r²SCAN-L predicts that MgZrPd2 in I4mm, No. 107 (remark: doubtful: it includes the strain energy of another functional's geometry) has an energy relative to the P4/mmm ordering of 3.183 meV/atom.

LDA predicts that RuRh2In3 in I4/mmm (I4/mmm order with 67% unlike pairs) (remark: doubtful: it includes the strain energy of another functional's geometry) has an energy relative to the P4/mmm ordering of -7.466 meV/atom.

GAM gives ScZr3Cu4 in I4/mmm, No. 139 (I4/mmm site ordering, fraction of unlike pairs = 42%) (remark: doubtful: it includes the strain energy of another functional's geometry) an energy relative to the P4/mmm ordering of 6.795 meV/atom.

SCAN gives Ti4Mn3Fe in I4/mmm, No. 139 (I4/mmm site ordering, fraction of unlike pairs = 42%) (remark: doubtful: it includes the strain energy of another functional's geometry) an energy relative to the P4/mmm ordering of -1.630 meV/atom.